{"compound": "CoGa3Nb6", "space_group": "Amm2", "method": "DFT-r2SCAN", "density ρ [g/cm³]": 8.31, "E_hull (compound itself excluded from the hull) [meV/atom]": 75, "cohesive energy [eV atom⁻¹]": 5.47, "electronic DOS g(EF) [per eV per atom]": 0.57}
{"compound": "LaO3Si", "space_group": "P21/c", "method": "DFT-r2SCAN", "density ρ [g/cm³]": 4.03, "E_hull (compound itself excluded from the hull) [meV/atom]": 202, "cohesive energy [eV atom⁻¹]": 6.58}
{"compound": "Ni4GeO6", "space_group": "Pmma", "method": "r2SCAN+U", "density ρ [g/cm³]": 6.17, "E_hull (compound itself excluded from the hull) [meV/atom]": 48}
{"compound": "tristrontium tungstate", "space_group": "Cc", "method": "DFT-r2SCAN", "density ρ [g/cm³]": 6.29, "E_hull (compound itself excluded from the hull) [meV/atom]": -22, "cohesive energy [eV atom⁻¹]": 6.03}
{"compound": "ScMg4NbRh4", "space_group": "Cmmm", "method": "DFT-r2SCAN", "density ρ [g/cm³]": 6.43, "E_hull (compound itself excluded from the hull) [meV/atom]": 6, "cohesive energy [eV atom⁻¹]": 4.51, "electronic DOS g(EF) [per eV per atom]": 0.29}
{"compound": "Fe6O7", "space_group": "P1", "method": "r2SCAN+U+rVV10", "density ρ [g/cm³]": 5.30, "E_hull (compound itself excluded from the hull) [meV/atom]": 74}
{"compound": "KN2Nb", "space_group": "C2/c", "method": "r2SCAN+rVV10", "density ρ [g/cm³]": 3.40, "E_hull (compound itself excluded from the hull) [meV/atom]": 101, "cohesive energy [eV atom⁻¹]": 5.25}
{"compound": "CoPt2Sn3", "space_group": "P63/mmc", "method": "DFT-r2SCAN", "density ρ [g/cm³]": 11.72, "E_hull (compound itself excluded from the hull) [meV/atom]": 49, "cohesive energy [eV atom⁻¹]": 4.69, "electronic DOS g(EF) [per eV per atom]": 0.47}
{"compound": "ScRe3N6", "space_group": "P63/mcm", "method": "DFT-r2SCAN", "density ρ [g/cm³]": 10.11, "E_hull (compound itself excluded from the hull) [meV/atom]": -156, "cohesive energy [eV atom⁻¹]": 6.18}
{"compound": "Li2O2Sr", "space_group": "Pnma", "method": "DFT-r2SCAN", "density ρ [g/cm³]": 4.02, "E_hull (compound itself excluded from the hull) [meV/atom]": 84, "cohesive energy [eV atom⁻¹]": 4.42}
{"compound": "CeN2Pm", "space_group": "R-3m", "method": "DFT-r2SCAN", "density ρ [g/cm³]": 7.92, "E_hull (compound itself excluded from the hull) [meV/atom]": -4, "electronic DOS g(EF) [per eV per atom]": 0.52}
{"compound": "AcMnNaO6W", "space_group": "Pc", "method": "DFT-r2SCAN", "density ρ [g/cm³]": 7.60, "E_hull (compound itself excluded from the hull) [meV/atom]": 18, "cohesive energy [eV atom⁻¹]": 5.94}
{"compound": "RuTa2", "space_group": "P4/mmm", "method": "DFT-r2SCAN", "density ρ [g/cm³]": 15.57, "cohesive energy [eV atom⁻¹]": 7.72, "electronic DOS g(EF) [per eV per atom]": 0.694}
{"compound": "C4Hf2NNbZr2", "space_group": "R-3m", "method": "DFT-r2SCAN", "density ρ [g/cm³]": 9.41, "E_hull (compound itself excluded from the hull) [meV/atom]": 4, "cohesive energy [eV atom⁻¹]": 7.76, "electronic DOS g(EF) [per eV per atom]": 0.22}
{"compound": "B12Nb11W", "space_group": "Amm2", "method": "DFT-r2SCAN", "density ρ [g/cm³]": 8.17, "E_hull (compound itself excluded from the hull) [meV/atom]": -3, "cohesive energy [eV atom⁻¹]": 7.17, "electronic DOS g(EF) [per eV per atom]": 0.27}
{"compound": "GePa", "space_group": "Pnma", "method": "DFT-r2SCAN", "density ρ [g/cm³]": 11.02, "E_hull (compound itself excluded from the hull) [meV/atom]": 108, "cohesive energy [eV atom⁻¹]": 5.56, "electronic DOS g(EF) [per eV per atom]": 1.69}
{"compound": "Pb2Bi2Te5", "space_group": "P-3m1", "experimental value": "Pb2Bi2Te5 (Pb2Bi2Se5 type, P-3m1): density = 8.1 g/cm³ (film, from lattice parameters, electron diffraction)", "method": "r2SCAN+rVV10", "density ρ [g/cm³]": 7.70, "E_hull (compound itself excluded from the hull) [meV/atom]": 68, "cohesive energy [eV atom⁻¹]": 2.95, "electronic DOS g(EF) [per eV per atom]": 0.07}
{"compound": "Mg2ZnTeSe2", "space_group": "Imm2", "method": "r2SCAN+rVV10", "density ρ [g/cm³]": 4.11, "E_hull (compound itself excluded from the hull) [meV/atom]": 53, "cohesive energy [eV atom⁻¹]": 3.31}
{"compound": "Dy3Si4Sr", "space_group": "P21/m", "method": "DFT-r2SCAN", "density ρ [g/cm³]": 6.26, "E_hull (compound itself excluded from the hull) [meV/atom]": 37, "electronic DOS g(EF) [per eV per atom]": 0.49}
{"compound": "CrMg2N3", "space_group": "P-1", "method": "DFT-r2SCAN", "density ρ [g/cm³]": 4.13, "E_hull (compound itself excluded from the hull) [meV/atom]": 130, "cohesive energy [eV atom⁻¹]": 4.29, "electronic DOS g(EF) [per eV per atom]": 0.24}
{"compound": "copper aluminum sulfide", "space_group": "P3m1", "experimental value": "CuAlS2 (chalcopyrite, I-42d): density = 3.47 g/cm³", "method": "r2SCAN+rVV10", "density ρ [g/cm³]": 3.94, "E_hull (compound itself excluded from the hull) [meV/atom]": 124, "cohesive energy [eV atom⁻¹]": 4.35}
{"compound": "CsSc12Si2Te12", "space_group": "P21/m", "method": "r2SCAN+rVV10", "density ρ [g/cm³]": 4.94, "E_hull (compound itself excluded from the hull) [meV/atom]": 37, "cohesive energy [eV atom⁻¹]": 4.68, "electronic DOS g(EF) [per eV per atom]": 0.53}
{"compound": "BiLiMgMoO6", "space_group": "Pnma", "method": "DFT-r2SCAN", "density ρ [g/cm³]": 5.15, "E_hull (compound itself excluded from the hull) [meV/atom]": 29, "cohesive energy [eV atom⁻¹]": 4.99}
{"compound": "La3O", "space_group": "R-3c", "method": "DFT-r2SCAN", "density ρ [g/cm³]": 6.39, "E_hull (compound itself excluded from the hull) [meV/atom]": 68, "cohesive energy [eV atom⁻¹]": 5.12, "electronic DOS g(EF) [per eV per atom]": 0.84}